DFT results

Q: What does DFT (PBEsol) give for Mn diffusion along the Σ9 (111)/(-1-15)[1-10] asymmetric tilt grain boundary in fcc Cu (remark: the same calculation in r2SCAN missed its lab check; metastable, as the host can rebuild around the defect)?
A: The E_segr vs the solute in its ground-state site in bulk Cu (<0 = bound) is -0.16 eV.

Task: estimate the PBEsol on HSE06 geometries result for the Mg–Ga complex (Mg_{Si}–Ga_{Si}) in α-quartz silicon dioxide (charge 0, spin 1/2, about C1 symmetry, nucleus: Mg with 4 O at 1.83 to 2.27 Å, part of the defect, 2.13 Å from the atom with the most spin) (remark: the isotropic part lacks core polarization).
Answer: isotropic part of the ²⁵Mg hyperfine tensor 2.01 MHz and ²⁵Mg axial hyperfine parameter b (A∥ = a + 2b) -0.24 MHz

Task: estimate the ωB97M-V/SMD//B3LYP-D4 result for the aqueous cleavage of the Sc-O bond of Sc(OH)2(H2O)-OSi(OH)3 (a cluster model of a silicate of Sc) by H2O2 (keeping its O-O bond) (3 further explicit waters, etchant at 1 mol/L, an alternative to the lowest path found, a path on which the metal first binds the new group) (remark: this method missed its lab check; rough, as a constrained structure stands in for a saddle; the metal has fewer neighbors than in many solids, so may react far more easily than its film; the metal may hold too few waters; ωB97M-V's barriers on metals are below measured ones; forms with a further bridge, which can be much lower, were left out).
Answer: Δ‡G at 25 °C (greatest increase from the reactants or any preceding local minimum) 59.8 kJ mol⁻¹

Q: What does DD-PBE0 on HSE06 geometries give for the Al–Al complex (Al_{Sn}–Al_{Sn}) in rutile stannic oxide [P42/mnm, No. 136] (charge 0, spin 1, about C1 symmetry, nucleus: Al with 6 O at 1.84 to 2.12 Å, part of the defect, 2.12 Å from the atom with the most spin) (remark: the sign means little, as η is near 1)?
A: The ²⁷Al CQ is 4.25 MHz.

Q: What does rev-vdW-DF2 give for bond scission in SiClI3* yielding SiClI2* + I* on Si-terminated HfSi(210) (axes chosen so that b < c < a) (remark: this method missed its lab check; an adsorbate has partly split; a pose with a barely broken bond is lower; it probably has a faster way to split)?
A: The forward activation barrier from the adsorbed reactant is 0.04 eV.

Task: estimate the r²SCAN+rVV10 result for the reaction Zn-O + HCl → Zn-Cl + H-O of one molecule with one Zn-O bond in non-crystalline InGaZnO4 (at one 2.05 Å bond picked for a low transition state, with the attacked Zn bonded to 4 O, and the leaving O to 2 Ga and 2 Zn at angles of 99°, 113° and 126° to the bond, in the product) (remark: a learned potential made the glass; other bonds change too; the molecule falls apart with no barrier).
Answer: Bader charge on the attacked Zn atom 1.27 e, atoms-in-molecules (AIM) net charge of the leaving oxygen -1.31 e, q_Bader(Cl of the molecule) -0.65 e and Bader charge on the transferred H atom 0.61 e

Task: estimate the r²SCAN+rVV10 on rescaled rev-vdW-DF2 geometries result for substitutional Nb at a site 4.6 Å below the Ru(10-10) surface (remark: the same calculation in rev-vdW-DF2 missed its lab check on pure metals).
Answer: Nb_Ru defect formation energy with chemical potentials from solid Nb and solid Ru -0.64 eV

Task: estimate the PBE0-D3(BJ)//ωB97X-D3(BJ) result for the homogeneous gas reaction RhH(CO)4 + F → Rh(CO)4 + HF (abstraction by F) (remark: the same calculation in ωB97M-V missed its lab check on transition metals' reaction enthalpies).
Answer: enthalpy change from reactants to products at 298 K -278.1 kJ mol⁻¹

Q: What does detailed balance with unit sticking on optB88-vdW//rev-vdW-DF2 give for RuH2(PF3)4(ads) on RuAl(110) with Al/Ru termination (remark: the same calculation in rev-vdW-DF2 missed its lab check on binding energies; a pose with a barely broken bond is lower; some starts fell apart, so it may be short-lived)?
A: The log10(k_des/s⁻¹) at 200 °C is 4.3, the log10(k_des/s⁻¹) at 300 °C is 6.7 and the log10(k_des/s⁻¹) at 400 °C is 8.3.

Q: What does HSE06 on r²SCAN geometries give for an O atom (bonded to 2 In and 1 Ga; to 3 In and 1 Ga without the defect; 2.72 Å from the defect) at an O vacancy (charge 0; the missing O was bonded to 1 In and 2 Ga; nearest metals In at 1.5 Å, Ga at 1.9 Å, In at 3.2 Å, Ga at 3.2 Å and Ga at 3.4 Å) in a-In-Ga-O (cation ratio In:Ga = 2:1) (remark: such values missed their lab check; a learned potential made the glass; includes a lasting rearrangement of the glass)?
A: The ¹⁷O quadrupolar coupling constant C_Q is 5.48 MHz.

Q: What does r²SCAN+rVV10 give for the etch step (*Si)3Si(CH3) + HBr(g) → (*Si)2SiBr(CH3) + *SiH (HBr breaking the Si-Si back bond) on CH3-terminated Si(111) (one CH3 per top-layer Si) (supercell cross-section 1.15 nm²)?
A: The change in supercell dipole along the outward surface normal, from the pre-reaction surface to the post-reaction surface free of gaseous products is -0.15 e Å.

Q: What does r²SCAN on r²SCAN+rVV10 geometries give for a Ti atom (bonded to 4 O, and to 2 Si of the surface) of intact adsorbed Ti(OiPr)4 on clean (001) face of TiSi2 in the C54 structure (θ = 0.64 nm⁻²) (remark: the thin slab distorts; the surface is metastable, as it has a lower form)?
A: The Bader charge on Ti in the ground state is 1.98 e, the Bader atomic charge q(Ti) in the core-hole final state, hole charge counted is 1.61 e and the number of electrons gained by the adsorbate on core-hole formation from Bader analysis, which overestimates the charge transfer is 1.18.